With PBE, we obtain for a (110)-oriented surface of Pt3RbCsS4 in Fmm2, no. 42 (film thickness 8.3 Å) (remark: doubtful: it includes the strain energy of another functional's geometry) a surface energy per unit area of 0.81 J/m2.
Calculations on the (11-20) surface of CdGeO3 in R-3c (5.3 Å film) with r2SCAN yield a surface energy per unit area of 0.80 J/m2.
With PET-OMAD-S (machine-learned potential), we obtain for the (100) surface of Zn5S2Se3 in I-4m2 (6.0 Å film) a surface energy per unit area of 0.46 J/m2.
Calculations on a (110)-oriented surface of NiPtFe2 in Pmmm, no. 47 (film thickness 8.5 Å) with WC (remark: doubtful: it includes the strain energy of another functional's geometry) yield a surface energy per unit area of 2.20 J/m2.
Calculations on a (110)-oriented surface of CuPd2Li in Fm-3m, no. 225 (film thickness 8.5 Å) with LDA (remark: doubtful: it includes the strain energy of another functional's geometry) yield a surface energy per unit area of 1.55 J/m2.
With PBE, we obtain for a (100)-oriented surface of CuBiSeO in P4/nmm, no. 129 (film thickness 7.9 Å) a surface energy per unit area of 0.35 J/m2.
With PBE, we obtain for a (11-20)-oriented surface of delta-SnAu (film thickness 8.6 Å) a surface energy per unit area of 0.71 J/m2.
With LDA (VWN), we obtain for a (110)-oriented surface of GaIn in Pm-3m, no. 221 (film thickness 12.5 Å) (remark: doubtful: it includes the strain energy of another functional's geometry) a surface energy per unit area of 0.57 J/m2.
Calculations on a (10-10)-oriented surface of AlAg in P-3m1, no. 164 (film thickness 10.3 Å) with EAM (force field) yield a surface energy per unit area of 0.99 J/m2.
Calculations on a (11-20)-oriented surface of Sn2CuAu in P-3m1, no. 164 (film thickness 4.2 Å) with PBE yield a surface energy per unit area of 0.75 J/m2.
Calculations on a (100)-oriented surface of AlGa3Ni2La2 in Cmmm, no. 65 (film thickness 6.4 Å) with r2SCAN (remark: doubtful: it includes the strain energy of another functional's geometry) yield a surface energy per unit area of 1.33 J/m2.
Calculations on a (010)-oriented surface of hafnium titanate in P2_12_12, no. 18 (film thickness 5.1 Å) with PBEsol yield a surface energy per unit area of 1.20 J/m2.
Calculations on a (001)-oriented surface of Mn2SiGe in P2_1, no. 4 (film thickness 9.2 Å) with SevenNet-l3i5 (machine-learned potential) yield a surface energy per unit area of 1.67 J/m2.
With PET-MAD-S 1.6 (machine-learned potential), we obtain for a (110)-oriented surface of rock-salt titanium(III) nitride in Fm-3m, no. 225 (film thickness 5.9 Å) a surface energy per unit area of 3.08 J/m2.
Calculations on a (100)-oriented surface of SiGeO4 in Cmmm, no. 65 (film thickness 9.2 Å) with rigid-ion Morse (force field) yield a surface energy per unit area of 2.07 J/m2.
Calculations on a (11-20)-oriented surface of GaInPAs in R3m, no. 160 (film thickness 8.3 Å) with LDA yield a surface energy per unit area of 0.76 J/m2.
With PBE, we obtain for a (110)-oriented surface of c-boron monophosphide (film thickness 4.8 Å) (remark: doubtful: it includes the strain energy of another functional's geometry) a surface energy per unit area of 1.99 J/m2.
With PBE, we obtain for the (100) surface of FeB-type TiSi in Pnma (9.7 Å film) (remark: doubtful: it includes the strain energy of another functional's geometry) a surface energy per unit area of 2.37 J/m2.
With PBEsol+D3(BJ), we obtain for a (010)-oriented surface of GaIn3N4 in Cm, no. 8 (film thickness 8.6 Å) (remark: doubtful: it includes the strain energy of another functional's geometry) a surface energy per unit area of 1.81 J/m2.
With PBE, we obtain for a (010)-oriented surface of SnGeO4 in Pmn2_1, no. 31 (film thickness 9.3 Å) a surface energy per unit area of 0.93 J/m2.
Calculations on a (11-20)-oriented surface of AlInZnO4 in R3m, no. 160 (film thickness 8.2 Å) with PBEsol (remark: doubtful: it includes the strain energy of another functional's geometry) yield a surface energy per unit area of 1.37 J/m2.
Calculations on a (110)-oriented surface of B19 CdMg (film thickness 8.2 Å) with PET-OMat-S (machine-learned potential) yield a surface energy per unit area of 0.50 J/m2.
With PBE, we obtain for a (110)-oriented surface of elemental iron in Fm-3m, no. 225 (film thickness 9.6 Å) (remark: doubtful: it includes the strain energy of another functional's geometry) a surface energy per unit area of 3.19 J/m2. In the lab, Fe (phase not stated) shows a mean surface energy of 1.915 J/m² (at high temperature, zero creep).
Calculations on a (001)-oriented surface of Co4Ru in C2/m, no. 12 (film thickness 15.8 Å) with PBEsol yield a surface energy per unit area of 3.14 J/m2.